crystal & symmetry & system & measured & functional & remark & result \\
\hline
AgCuAl$_2$ & - & thin (110)-oriented layer, approx. thickness 8 Å, Pd instead of the outermost Ag & - & LDA & - & vacuum work function 4.73 eV \\
Li$_9$Al$_4$ & #2 & Ga-on-Al substitution (site 1 of 2), substitution level 1/8 & - & PBEsol & - & electronic DOS in a window of about ±0.4 eV centered on the Fermi energy 0.260 states/eV per atom \\
potassium bismuth sulfide & #123 & (110) facet, 17.8 Å thick film & - & HSE03 & doubtful: the step to a band edge, which was taken from another method's bands, may not hold here & electron affinity (EA) 4.12 eV \\
rhombohedral CrCl3 & R-3 & sheet, 1 layer & - & LAK & - & maximum local spin moment 2.945 μ_B \\
α-SnO & P4/nmm & sheet, 4 layers & SnO (P4/nmm): ionisation energy = 4.65 eV (film, p-type, measured in air, photoelectron spectroscopy in air) & LDA & - & E$_{vac}$ − E$_{VBM}$ 4.51 eV \\
cobalt(II) selenide & #129 & - & CoSe (P63/mmc): formation enthalpy = -14.6 kcal/mol (298 K) & PBE+D3(BJ) & - & E$_f$ -0.25 eV per atom \\
In$_2$AlGaP$_3$As & #38 & - & - & r2SCAN & - & unit cell dimension a 4.052 Å; b lattice parameter 8.073 Å; c 11.50 Å \\
Mn$_2$ZrTiO$_6$ & #146 & - & - & PBEsol & - & maximum local spin moment 3.970 μ_B \\
SnSi2Ge3 & P3m1 & - & - & PBE & - & volume 24.5 Å³ per atom \\
ordered W$_{0.5}$Mo$_{0.5}$Si$_2$ & #12 & (100) facet, 11.7 Å thick film & - & RPBE & - & vacuum work function 4.35 eV \\
aluminum nitride & - & (11-20) facet, 7.8 Å thick film & - & PBE & - & mean NN distance 1.848 Å; distance between the top and bottom atomic planes of the slab 6.239 Å; minimum nearest-neighbour distance 1.796 Å \\
Ag$_2$InSn & #123 & neutral Sn-site vacancy, periodic cell with 32 atoms & - & LDA & - & electronic DOS in a window of about ±0.4 eV centered on the Fermi energy 0.339 states/eV per atom \\
rhodium sesquioxide & #167 & (0001) facet, 4.7 Å thick film & - & r2SCAN+D3(BJ) & - & surface energy per unit area 1.85 J/m^2 \\
In$_3$PAsSb & #44 & (100) facet, 8.7 Å thick film & - & HSE06 & - & calculated E$_g$^dir 1.275 eV \\
tetragonal strontium hafnate & #140 & N-on-O substitution (6-fold site), substitution level 1/18 & - & SevenNet-0 (machine-learned potential) & - & substitutional energy 4.94 eV \\
Hf2CH & R-3m & N substituting for C, 1 in 7 & - & PBEsol & - & unit cell dimension a 3.253 Å; c 15.49 Å; avg. dopant–NN distance (6 neighbors) 2.220 Å; atomic volume change ΔΩ/Ω$_0$ -0.794 % \\